Simulation summary

At the mBEEF level, NbPt2 (Immm, #71) shows a density of states within about 0.4 eV of the Fermi level of 0.536 states/eV per atom.
According to HSE06, Hf substituting for Ta in Ta2Nb3Ru5 (P2/m) (1 in 6) (remark: doubtful: the cell isn't fully relaxed) has a density of states within about 0.4 eV of the Fermi level of 0.274 states/eV per atom.
According to r²SCAN, Al substituting for Cu in CuPbF6 (P-1) (1 in 4) has a substitution energy of -7.81 eV.
According to LDA, a sheet of Hf3TiS4Se4 (Cm) (1 layer) has a calculated smallest direct gap of 0.189 eV.
At the r2SCAN+rVV10 level, Sn3Ge5C2 (Imm2, #44) shows a density of states within about 0.2 eV of the Fermi level of 0.153 states/eV per atom.
According to r²SCAN, S substituting for Te (site 2 of 3) in Cd2ZnTe3 (Cc) (1 in 18) has a substitution energy of -0.41 eV.
At the r²SCAN level, the (110) surface of TiMo2 (I4/mmm) (4.4 Å film) shows a surface energy of 2.70 J/m2.
At the HSE06 level, Te_Ti in orthorhombic perovskite BaTiO3 (1 of 6 replaced) shows a substitution energy of 7.82 eV.